DFT results

r²SCAN gives Zn2CdHgS3Se (space group Pm) (+1.2% biaxial strain in the (001) plane) a volume per atom of 24 Å³/atom.

PBEsol predicts that magnesium oxide (space group No. 160) has a heat of formation of -2.6 eV atom⁻¹. As measured, MgO (Fm-3m) has a formation enthalpy of -601.23 kJ/mol (298 K, combustion calorimetry).